AgGa4Al3 (C2/m) was studied in r2SCAN, where its 44 component of the elastic stiffness tensor in Voigt notation equals 21.7 GPa, its 55 component of the elastic stiffness tensor in Voigt notation equals 7.0 GPa, its 66 component of the elastic stiffness tensor in Voigt notation equals 28.8 GPa, its 15 component of the elastic stiffness tensor in Voigt notation equals -11.3 GPa, its 25 component of the elastic stiffness tensor in Voigt notation equals -18.4 GPa and its 35 component of the elastic stiffness tensor in Voigt notation equals -7.7 GPa.
Y6As5S (C2/m) was studied in r2SCAN, where its 46 component of the elastic stiffness tensor in Voigt notation equals 18.0 GPa.
C2H10CdCl4N2 (P21/c) was studied in r²SCAN+rVV10, where its 46 component of the elastic stiffness tensor in Voigt notation equals -0.3 GPa.
Within r²SCAN+rVV10, Ge2SeS (P21/m) is found to have a 46 component of the elastic stiffness tensor in Voigt notation of 0.7 GPa.
Al5Pt3Zr2 (Cmc21) was studied in r2SCAN, where its 11 component of the elastic stiffness tensor in Voigt notation equals 271 GPa, its 12 component of the elastic stiffness tensor in Voigt notation equals 101 GPa, its 13 component of the elastic stiffness tensor in Voigt notation equals 114 GPa, its 22 component of the elastic stiffness tensor in Voigt notation equals 252 GPa, its 23 component of the elastic stiffness tensor in Voigt notation equals 99.9 GPa and its 33 component of the elastic stiffness tensor in Voigt notation equals 205 GPa.
Within r2SCAN, SnCaBa (P4/nmm) is found to have a 11 component of the elastic stiffness tensor in Voigt notation of 56.5 GPa, a 12 component of the elastic stiffness tensor in Voigt notation of 6.5 GPa, a 13 component of the elastic stiffness tensor in Voigt notation of 20.7 GPa, a 33 component of the elastic stiffness tensor in Voigt notation of 48.3 GPa, a 44 component of the elastic stiffness tensor in Voigt notation of 14.6 GPa and a 66 component of the elastic stiffness tensor in Voigt notation of 21.6 GPa.
Within r2SCAN, Ga4SnO7 (Pmn21) is found to have a 44 component of the elastic stiffness tensor in Voigt notation of 14.3 GPa, a 55 component of the elastic stiffness tensor in Voigt notation of 20.5 GPa and a 66 component of the elastic stiffness tensor in Voigt notation of 33.3 GPa.
Within r2SCAN, Ga4Ru2La3 (C2/m) is found to have a 46 component of the elastic stiffness tensor in Voigt notation of 17.6 GPa.
Sc2MgZrO (P4/mmm) was studied in r2SCAN, where its 11 component of the elastic stiffness tensor in Voigt notation equals 163 GPa, its 12 component of the elastic stiffness tensor in Voigt notation equals 70.0 GPa, its 13 component of the elastic stiffness tensor in Voigt notation equals 65.2 GPa, its 33 component of the elastic stiffness tensor in Voigt notation equals 183 GPa, its 44 component of the elastic stiffness tensor in Voigt notation equals 66.7 GPa and its 66 component of the elastic stiffness tensor in Voigt notation equals 80.7 GPa.
Within r2SCAN, β-FeTiH (Pmma) is found to have a 44 component of the elastic stiffness tensor in Voigt notation of 78.7 GPa, a 55 component of the elastic stiffness tensor in Voigt notation of 110 GPa and a 66 component of the elastic stiffness tensor in Voigt notation of 77.2 GPa.
In4ZnSr (Cmcm) was studied in r2SCAN, where its 44 component of the elastic stiffness tensor in Voigt notation equals 6.1 GPa, its 55 component of the elastic stiffness tensor in Voigt notation equals 28.4 GPa and its 66 component of the elastic stiffness tensor in Voigt notation equals 15.0 GPa.
SnGaNi6 (P-6m2) was studied in r2SCAN, where its 11 component of the elastic stiffness tensor in Voigt notation equals 302 GPa, its 12 component of the elastic stiffness tensor in Voigt notation equals 138 GPa, its 13 component of the elastic stiffness tensor in Voigt notation equals 123 GPa, its 33 component of the elastic stiffness tensor in Voigt notation equals 343 GPa and its 44 component of the elastic stiffness tensor in Voigt notation equals 64.8 GPa.